- thermal atomic layer deposition of NbSi2 from NbF5 followed by SiH3CH3 on the Si-terminated NbSi2(10-12) surface, doses: 10 Pa for 2 s then 100 Pa for 10 s, with 5 s purges: a mean-field microkinetic model on optB88-vdW//rev-vdW-DF2 (worse than guessing on published processes) (remark: this model missed its lab check; saturation is unsure, as dense layers rebuild the surface; self-limited growth, off the film's composition, with solid C favoured) net Nb GPC at 300 °C 0.59 atoms/nm², net Si GPC at 300 °C 0.18 atoms/nm²